Tin-119 Mössbauer spectra of CaNi4Sn (F-43m) was studied in r²SCAN, where its chemical isomer shift of tin relative to SnO2 or CaSnO3 equals 1.79 mm/s and its nuclear quadrupole splitting of Sn equals 0.00 mm/s.

Tin-119 Mössbauer spectra of cadmium tin phosphide chalcopyrite was studied in r2SCAN+rVV10, where its chemical isomer shift of tin relative to SnO2 or CaSnO3 equals 1.61 mm/s, its nuclear quadrupole splitting of Sn equals 0.02 mm/s, its Vzz(Sn) equals -0.22 ×10²¹ V/m² and its EFG asymmetry (Sn) equals 0.00.

Tin-119 Mössbauer spectra of CaSn2Se4 (Cmcm) was studied in r2SCAN+rVV10, where its chemical isomer shift of tin relative to SnO2 or CaSnO3 equals 2.59 mm/s, its nuclear quadrupole splitting of Sn equals 0.27 mm/s, its Vzz(Sn) equals -3.18 ×10²¹ V/m² and its EFG asymmetry (Sn) equals 0.39.

Tin-119 Mössbauer spectra of BaSn2IF5 (Pmma) was studied in r²SCAN, where its chemical isomer shift of tin relative to SnO2 or CaSnO3 equals 3.71 mm/s, its nuclear quadrupole splitting of Sn equals 1.49 mm/s, its Vzz(Sn) equals -18.0 ×10²¹ V/m² and its EFG asymmetry (Sn) equals 0.02.